HSE06 hybrid DFT predicts that Cd3TeSe2I4 (space group No. 6) has a calculated band-gap energy of 1.7 eV.
DD-RSH-CAM with spin-orbit coupling gives Cs2ZnSiO4 (space group No. 82) a calculated band-gap energy of 7.8 eV.
DFT (PBE) gives Cs2LiGdI6 (space group No. 186) a calculated band-gap energy of 1.4 eV.
HSE06 hybrid DFT gives BaZnO2 (barium zinc oxide) (space group No. 152) a calculated band-gap energy of 4.0 eV.
HSE06 hybrid DFT predicts that YWN3 (space group No. 33) has a calculated band-gap energy of 1.7 eV.
DFT (PBE) gives ScIrSi (space group P213) a calculated band-gap energy of 0.0 eV.
HSE06 hybrid DFT predicts that BaSm2CoO5 (space group No. 71) (remark: 4f levels left out) has a calculated band-gap energy of 3.1 eV.
HSE06 hybrid DFT gives LuHfHO3 (space group No. 4) a calculated band-gap energy of 5.2 eV.
HSE06 hybrid DFT gives BaH2 (barium dihydride) (space group No. 129) a calculated band-gap energy of 3.6 eV.
HSE06 hybrid DFT predicts that CdGeSeBr2 (space group No. 63) has a calculated band-gap energy of 2.8 eV.
rev-vdW-DF2 gives PNCl2 (space group Pna21) a calculated band-gap energy of 4.3 eV.
HSE06 hybrid DFT gives akimotoite (MgSiO3) (space group R-3) a calculated band-gap energy of 8.1 eV. Measurements on MgSiO3 (enstatite, Pbca) find a band gap of 8.8 eV (300 K, normal-incidence specular reflectance).